Q: What does r²SCAN+rVV10 give for the etch step *Hf + *OH + HF(g) + NH3(g) → *Hf-F + H2O(g) + NH3(g) (HF turning OH into H2O, with NH3 as the proton's relay) on a-HfO2, surface OH number density = 6.7 per nm² (in-plane supercell area: 1.19 nm2) (remark: one patch of a glass that a learned potential made)?
A: The length of the new Hf-F bond in the product is 1.94 Å.

Task: estimate the r²SCAN+rVV10 result for the etch step (*N)2(*NH)Hf(NH2) + HF(g) → (*N)2(*NH)HfF + NH3(g) (HF replacing NH2; Hf in place of the reacting Si atom; the site also has a dative bond to *NH) on β-Si3N4(0001) with NH2 and NH coverages of 6.0 and 6.0 nm⁻² (lateral cell size: 1.50 nm²).
Answer: length of the new Hf-F bond in the product 1.96 Å